rev-vdW-DF2 gives CH3Cl in P21/c (at 4 GPa) (remark: without LO-TO splitting) an ω_max(Γ) of 3141 cm⁻¹.
DFT (r2SCAN) gives ilmenite-type VCuO3 in R-3 (+4.5% uniaxial strain along [0001], other dimensions held) (remark: doubtful) an elastic strain energy of 11.54 meV atom⁻¹.
DFT (LDA) predicts that Rh7Au in Fm-3m has a density of states within about 0.2 eV of the Fermi energy of 1.679 states/eV per atom.
DFT (PBEsol) predicts that BiIn2Pd4Zr4Sb in I-4 (+1.5% biaxial strain in the (001) plane) has a volume per atom of 21.6 Å³/atom.
DFT (PBEsol) predicts that Ag3CeAs2 in P-3m1 has a spin polarization ratio near the Fermi energy of 86.44 % and a largest on-site spin moment of 0.801 μ_B.
DFT (r2SCAN) gives BiCdAsO5 in P-1 (+3% biaxial strain in the (001) plane, other dimensions held) a nearest-neighbor distance averaged over all atoms of 1.872 angstrom, a shortest O–neighbor distance in the first coordination shell of 1.690 angstrom and a longest O bond length in the first coordination shell of 2.452 angstrom.
AM05 predicts that Cd3BeS4 in I-42m (+1% uniaxial strain along [110]) has a harmonic mean of the directional hole effective masses of 0.399 mₑ.
MS1 predicts that NaCsTeSe in P3m1 has a volume per atom of 41.8 Å³/atom.